Computed values

- Mg6NbV2Pb3 (C2/m): PBEsol density of states within about 0.4 eV of the Fermi energy 0.689 states/eV per atom, spin polarisation of the electronic states near the Fermi level 29.95 %, VRH shear modulus G 37.13 GPa, E$_{VRH}$ 93.32 GPa, maximum atom-resolved spin moment 2.473 μB, Poisson's ratio (Hill) 0.257
- As1 Bi3 Mg2 Sn4 (Cm): TASK density of states within about 0.4 eV of the Fermi energy 0.305 states/eV per atom
- As1 La2 P1 Zn2 (C2/m): HSE06 density of states within about 0.4 eV of the Fermi energy 0.276 states/eV per atom, formation energy referenced to the P63/mmc phases of LaZnAs and LaZnP 3.616 meV atom⁻¹
- C1 N5 Nb4 Ti2 (P3m1): TM density of states within about 0.4 eV of the Fermi energy 0.424 states/eV per atom, spin polarisation of the electronic states near the Fermi level 6.76 %, maximum atom-resolved spin moment 0.518 μB
- Ag1 Au1 La4 Mg6 (Fmm2): PBEsol density of states within about 0.4 eV of the Fermi energy 0.842 states/eV per atom, VRH shear modulus G 21.16 GPa, E$_{VRH}$ 54.33 GPa, Poisson's ratio (Hill) 0.284, speed of sound (longitudinal, polycrystalline) 3.598 km s⁻¹, polycrystalline shear wave velocity 1.976 km s⁻¹
- S2 Se2 Te2 Zr3 (Cm): MN15-L density of states within about 0.4 eV of the Fermi energy 0.198 states/eV per atom
- Al1 Ga2 Mn6 V3 (Immm): PBEsol (remark: doubtful) density of states within about 0.4 eV of the Fermi energy 0.696 states/eV per atom, spin polarisation of the electronic states near the Fermi level -72.11 %, VRH shear modulus G 100.9 GPa, E$_{VRH}$ 261.4 GPa, maximum zone-centre phonon frequency ω$_{max}$ of the modelled cell 391.5 1/cm, maximum atom-resolved spin moment 1.335 μB
- Ag1 Co4 Zn1 Zr4 (C2/m): SOGGA density of states within about 0.4 eV of the Fermi energy 0.922 states/eV per atom, formation energy referenced to the Immm phases of Zr$_2$Co$_2$Ag and Zr$_2$Co$_2$Zn -0.795 meV atom⁻¹
- S1 Ti1 (P-6m2): mBEEF density of states within about 0.4 eV of the Fermi energy 0.272 states/eV per atom
- Pd2 Sc1 Zn3 (P4mm): HSE03 density of states within about 0.4 eV of the Fermi energy 0.349 states/eV per atom
- C6 Nb1 V1 W4 (P-6m2): HSE06 density of states within about 0.4 eV of the Fermi energy 0.316 states/eV per atom
- Hf2 Mg3 Sc6 Ti1 (Cmmm): HSE06 density of states within about 0.4 eV of the Fermi energy 0.712 states/eV per atom, maximum zone-centre phonon frequency ω$_{max}$ of the modelled cell 250.3 1/cm, formation energy referenced to the P4/mmm phases of MgSc$_2$Hf and MgSc$_2$Ti 6.715 meV atom⁻¹
- Al2 Co1 (Fm-3m): GAM density of states within about 0.4 eV of the Fermi energy 0.633 states/eV per atom
- Mo1 N1 (Pnma): r²SCAN+SOC density of states within about 0.4 eV of the Fermi energy 0.378 states/eV per atom
- Ga2 Ge1 La4 Si5 (C2): vdW-DF2 density of states within about 0.4 eV of the Fermi energy 0.430 states/eV per atom
- Hf4 Si4 Ta1 W3 (I-42m), -1.5% biaxial strain in the (001) plane: HISS (remark: doubtful) density of states within about 0.4 eV of the Fermi energy 0.333 states/eV per atom
- Sc1 Si1 Ti1 (P4/nmm): vdW-DF3-opt2 density of states within about 0.4 eV of the Fermi energy 0.922 states/eV per atom
- FeCN2 (R-3m): WC density of states within about 0.4 eV of the Fermi energy 0.497 states/eV per atom, maximum atom-resolved spin moment 3.404 μB
- TiZr2S2Se4 (C2/m): LDA density of states within about 0.4 eV of the Fermi energy 0.218 states/eV per atom
- Ir1 Ni2 Ru1 Si2 (P4mm): PBEsol+SOC density of states within about 0.4 eV of the Fermi energy 0.968 states/eV per atom, maximum atom-resolved spin moment 0.223 μB, maximum absolute local orbital moment 0.014 μB
- Al1 In1 Sc1 Zr1 (I4/mmm): WC density of states within about 0.4 eV of the Fermi energy 0.814 states/eV per atom
- Sc4AsSb2Bi (P2/m): SCAN+rVV10 density of states within about 0.4 eV of the Fermi energy 0.184 states/eV per atom
- Ir1 Nb1 (P4/mmm): PBEsol density of states within about 0.4 eV of the Fermi energy 0.826 states/eV per atom
- Ir3 Pb2 Sn1 (R32): HSE06 density of states within about 0.4 eV of the Fermi energy 0.341 states/eV per atom, maximum zone-centre phonon frequency ω$_{max}$ of the modelled cell 186.0 1/cm, formation energy referenced to the P63/mmc phases of IrSn and IrPb 1.600 meV atom⁻¹